Computed values

formula & symmetry & functional & K_0 [GPa] \\
\hline
ScNb₂B₆ & P6/mmm, No. 191 & DFT-r2SCAN & 265 \\
Ti₂NiPd₉ & P4/mmm, No. 123 & DFT-r2SCAN & 185 \\
LaY₃Au₂ & Pmc2₁, No. 26 & DFT-r2SCAN & 61 \\
CrPd₆Bi & P4/mmm, No. 123 & DFT-r2SCAN & 154 \\
Mg₂MnTe₃ & Cc, No. 9 & r2SCAN+rVV10 & 40 \\
C8H24FeN2Se10Sn4 & I-4 & r2SCAN+rVV10 & 15 \\
CaAu₂In₂ & P2₁/m, No. 11 & DFT-r2SCAN & 63 \\
SrCaAg₂As₂ & P-3m1, No. 164 & DFT-r2SCAN & 58 \\
Zr2Te3 & R-3c & r2SCAN+rVV10 & 60 \\
Y₈CoAu₂ & C2/m, No. 12 & DFT-r2SCAN & 56 \\
GaOF & Pmmn & r2SCAN+rVV10 & 81 \\
Ba₃Rh₇Si₂ & R-3m, No. 166 & DFT-r2SCAN & 97 \\
YScIn₂ & Pmmm, No. 47 & DFT-r2SCAN & 66 \\
SrLa₂O₄ & Pnma, No. 62 & DFT-r2SCAN & 86 \\
PbVO3Cl & Pnma & r2SCAN+rVV10 & 50 \\
ErRh3B & Pm-3m & DFT-r2SCAN & 200 \\